Computed values

Task: estimate the DFT-LDA result for a substitutional Zn impurity at the In site in CuInSiTe$_{4}$ in I$\bar{4}$ (1 in 5).
Answer: energy of substitution 0.25 eV

Task: estimate the N12 result for a (11$\bar{2}$0)-oriented film of TaCo$_{2}$NiSi$_{5}$ (about 8 Å thick (on the ordered crystal's own axes)).
Answer: E$_{vac}$ − E$_{F}$ 4.45 eV

Q: What does DFT (PBEsol) give for the (110) CaZrIr$_{2}$ surface in P4/mmm (4.5 Å film)?
A: The specific surface energy is 1.48 J/m^2.

Task: estimate the HSE06 hybrid DFT result for a substitutional Au impurity at the Pd site in Rh$_{2}$PdAl$_{3}$ in P4/mmm (1 in 4) (remark: doubtful: it includes the strain energy of another functional's geometry).
Answer: energy of substitution 1.41 eV

Task: estimate the r2SCAN+SOC result for the (100) BaAgSi surface in Immm (6.7 Å film) (remark: doubtful: it includes the strain energy of another functional's geometry).
Answer: specific surface energy 0.75 J/m^2

Q: What does r2SCAN meta-GGA give for the (110) SrCd$_{2}$ surface in Imma (8.5 Å film)?
A: The specific surface energy is 0.75 J/m^2.

Q: What does DFT (PBEsol) give for the (10$\bar{1}$0) RuRh surface in P$\bar{3}$m1 (9.3 Å film)?
A: The specific surface energy is 3.03 J/m^2.

Q: What does DFT (PBEsol) give for ordered Sr$_{2}$Ir$_{2}$GaSi$_{0.5}$Ge$_{0.5}$ in I4mm?
A: The theoretical band gap is 0.00 eV.

Task: estimate the DFT (PBEsol) result for a substitutional Sn impurity at the Si site (site 2 of 2) in YSi$_{3}$ in I4/mmm (1 in 24).
Answer: energy of substitution 0.64 eV

Q: What does r2SCAN+D3(BJ) give for a substitutional P impurity at the Se site (next to 3 Mo) in NbMoS$_{3}$Se in Cm (1 in 6)?
A: The N(E) within ~0.4 eV of E$_{F}$ is 0.406 states/eV per atom, the spin polarization near the Fermi level is 6.65 % and the maximum spin magnetic moment on a single atom is 0.242 μB.

Q: What does MACE-MPA-0 (machine-learned potential) give for ordered CaMg$_{1.5}$Zn$_{0.5}$ in P6$_{3}$/mmc?
A: The single-crystal elastic constant C44 is 17.27 GPa, the Poisson's ratio (Hill) is 0.260, the longitudinal sound speed in the polycrystalline material is 4.942 km/s, the transverse sound velocity v$_{t}$ of the polycrystalline aggregate is 2.813 km/s and the Debye temperature Θ$_{D}$ from the average sound velocity is 313.9 K.

Q: What does DFT-LDA give for the (001) VCr$_{2}$ surface in I4/mmm (4.3 Å film) (remark: doubtful)?
A: The N(E) within ~0.2 eV of E$_{F}$ is 1.406 states/eV per atom, the spin polarization near the Fermi level is 14.65 % and the maximum spin magnetic moment on a single atom is 1.604 μB.

Q: What does HSE06 hybrid DFT give for the (001) surface of Ca2ScO3 in Immm (14.8 Å film) (remark: doubtful: it includes the strain energy of another functional's geometry)?
A: The specific surface energy is 0.50 J/m^2.

Task: estimate the HSE06 hybrid DFT result for a neutral Pt vacancy (site 2 of 3) in Pt3B in P2221 (32-atom cell, Pt-rich) (remark: doubtful: it includes the strain energy of another functional's geometry).
Answer: formation energy E$_{f}$ 1.52 eV

Task: estimate the DFT (PBEsol) result for the (010) surface of GeSiCSn in Pmm2 (16.9 Å film).
Answer: E$_{vac}$ − E$_{F}$ 4.38 eV

Task: estimate the HSE06 hybrid DFT result for a neutral O self-interstitial in SrW$_{4}$O$_{12}$ in Im$\bar{3}$m (34-atom cell, from the pure elements) (remark: doubtful: it includes the strain energy of another functional's geometry).
Answer: formation energy E$_{f}$ 5.85 eV

Task: estimate the vdW-DF2 result for a sheet of Li2HfCl6 in R-3 (1 layer).
Answer: ionization potential 8.48 eV

Task: estimate the DFT (PBEsol) result for MgPbSSe in P2/m.
Answer: theoretical largest energy gap near the Fermi level 0.602 eV and theoretical occupied-unoccupied gap 0.602 eV

Q: What does DFT (PBEsol) give for the (001) Hf$_{2}$Co$_{3}$Si$_{4}$ surface in P2$_{1}$/c (7.2 Å film)?
A: The N(E) within ~0.2 eV of E$_{F}$ is 0.721 states/eV per atom.

Task: estimate the DFT (PBEsol) result for a neutral N vacancy defect (site 1 of 8) in Y$_{3}$Sc$_{5}$N$_{8}$ in Pm (32-atom cell, from the pure elements).
Answer: formation energy E$_{f}$ 3.33 eV

Task: estimate the r2SCAN meta-GGA result for Pt$_{2}$Au$_{3}$ in R$\bar{3}$m.
Answer: N(E) within ~0.2 eV of E$_{F}$ 0.429 states/eV per atom

Task: estimate the DFT (PBEsol) result for the (010) surface of LiSrAs in Pnma (11.2 Å film).
Answer: specific surface energy 0.77 J/m^2

Q: What does HSE06 hybrid DFT give for the (11-20) surface of MgCd3STe3 in R3m (8.9 Å film)?
A: The ionization potential is 6.09 eV.

Task: estimate the r2SCAN meta-GGA result for BaAu$_{2}$SnS$_{4}$ in I222.
Answer: directional harmonic mean hole mass ⟨1/m$_{h}$*⟩⁻¹ 0.604 m_e

Q: What does r2SCAN meta-GGA give for the (110) Sc$_{3}$CP surface in Cmcm (13.3 Å film)?
A: The E$_{vac}$ − E$_{F}$ is 3.43 eV.

Q: What does HSE06 hybrid DFT give for the (110) V$_{5}$CoPt$_{4}$ surface in P4/mmm (7.5 Å film)?
A: The N(E) within ~0.2 eV of E$_{F}$ is 0.742 states/eV per atom.

Task: estimate the r2SCAN meta-GGA result for Mg$_{2}$NiS$_{4}$ in Imma.
Answer: N(E) within ~0.4 eV of E$_{F}$ 0.452 states/eV per atom

Q: What does SevenNet-0 (machine-learned potential) give for ordered HfTa$_{3}$Si$_{0.5}$Ge$_{1.5}$ in C2?
A: The transverse sound velocity v$_{t}$ of the polycrystalline aggregate is 1.933 km/s and the Debye temperature Θ$_{D}$ from the average sound velocity is 250.4 K.

As measured, undoped Sb2Te3 (rhombohedral, R-3m) has a band gap of 0.3 eV.
Q: What does MGGAC give for a substitutional Se impurity at the Sb site in rhombohedral Sb$_{2}$Te$_{3}$ (1 in 14)?
A: The theoretical largest energy gap near the Fermi level is 0.441 eV and the theoretical occupied-unoccupied gap is 0.000 eV.

Task: estimate the HSE06 hybrid DFT result for the (010) BaGaSnSb$_{3}$ surface in P2$_{1}$/m (4.5 Å film) (remark: doubtful: this k-mesh is coarse for a metal).
Answer: ionization potential 4.02 eV

Q: What does DFT (PBEsol) give for a neutral He interstitial defect in RbAgInCl$_{6}$ in C2 (27-atom cell) (remark: doubtful: the average over energy may be far from the value at the Fermi level itself, and can even change the other way)?
A: The N(E) within ~0.4 eV of E$_{F}$ is 0.325 states/eV per atom.

Q: What does DFT-LDA give for a neutral Zr vacancy defect (13-fold site) in Zr$_{4}$Co$_{7}$Ge$_{3}$Si$_{3}$ in R3m (34-atom cell) (remark: doubtful: the average over energy may be far from the value at the Fermi level itself, and can even change the other way)?
A: The N(E) within ~0.4 eV of E$_{F}$ is 0.571 states/eV per atom.